Within r2SCAN + SOC, p-type transport in LaAgC<sub>2</sub>O<sub>6</sub> [C2/c, No. 15] (remark: The holes are so heavy that they may hop rather than move in bands, which the calculation assumes) is found to have a Seebeck coefficient at 900 K and a carrier concentration of 1e+18 cm⁻³ of 835 μV K⁻¹, a Seebeck coefficient at 900 K and a carrier concentration of 1e+19 cm⁻³ of 636 μV K⁻¹, a Seebeck coefficient at 900 K and a carrier concentration of 1e+20 cm⁻³ of 438 μV K⁻¹ and a Seebeck coefficient at 900 K and a carrier concentration of 1e+21 cm⁻³ of 234 μV K⁻¹.